{"compound": "ScSb3SeTe5", "space_group": "Pm, #6", "method": "PET-OMat-S+D3(BJ) (machine-learned potential)", "shear modulus (VRH average) [GPa]": 18.63, "E_VRH [GPa]": 47.28, "Poisson's ratio (Voigt–Reuss–Hill average)": 0.269}